Calculated properties

Formula	Symmetry	System	Method	Remark	Isotropic ²⁹Si hyperfine parameter A_iso [MHz]	Anisotropic HF interaction constant b for ²⁹Si (defined by A∥ = a + 2b) [MHz]
diamond cubic Si	Fd-3m	interstitial vanadium (V, which isn't a vacancy), charge 0, spin 5/2, about Td symmetry, nucleus: Si with 4 Si at 2.35 to 2.36 Å, 5.95 Å from the atom with the most spin, mean of 12 alike	DD-PBE0 on HSE06 geometries	the ground state is unsure; the isotropic part lacks core polarization	-4.02	-0.15
β-Si3N4	-	Si vacancy next to interstitial O, charge +3, spin 1/2, about C1 symmetry, nucleus: Si with 4 N at 1.71 to 1.77 Å, 2.68 Å from the atom with the most spin	r2SCAN on HSE06 geometries	the isotropic part lacks core polarization	-37.9	-3.88
4H-SiC	P63mc	W on Si's site, 4H polytype, charge +1, spin 1/2, on the quasi-cubic site of Si, about Cs symmetry, nucleus: Si with 4 C at 1.88 to 1.91 Å, 3.17 Å from the atom with the most spin, mean of 2 alike	DFT-HSE06	the isotropic part lacks core polarization	-17.8	-1.12
low quartz (SiO2)	-	O-site C next to Si-site Ga, charge 0, spin 1/2, about C1 symmetry, nucleus: Si with 3 O at 1.61 to 1.62 Å and 1 C at 1.83 Å, 1.83 Å from the atom with the most spin	DFT-HSE06	the isotropic part lacks core polarization	47.7	-3.37